Simulation summary

r2SCAN predicts that Mo4GaSe4S4 (F-43m) has a minimum optical vibrational frequency of 115 cm⁻¹.
r2SCAN+rVV10 predicts that Sr2Mg2O7B2 (R-3m) has a minimum optical vibrational frequency of 24 cm⁻¹, a maximum zone-center phonon frequency with LO-TO splitting of 1361 cm⁻¹, a total hyperbolic bandwidth of 324 cm⁻¹ and a lowest IR-active phonon frequency of 24 cm⁻¹.
r2SCAN gives CoVScB6 (Pbam) a minimum optical vibrational frequency of 167 cm⁻¹, a highest Γ-point phonon frequency without LO–TO splitting of 1028 cm⁻¹ and a root mean square phonon frequency ω_rms of 571 cm⁻¹.
r2SCAN+rVV10 predicts that Pb7GeTe8 (Fm-3m) has a minimum optical vibrational frequency of -72 cm⁻¹ and a maximum zone-center phonon frequency with LO-TO splitting of 122 cm⁻¹.